Calculated properties

Al6As4SbP (Cm), (010) face, 12.3 Å film; PET-OMat-S (machine-learned potential); surface formation energy: 0.71 J m-2